Computed values

At the PBE+U level, Ag<sub>16</sub>Eu<sub>6</sub>C (space group #229) shows a net spin moment of 1.86 Bohr magnetons per atom.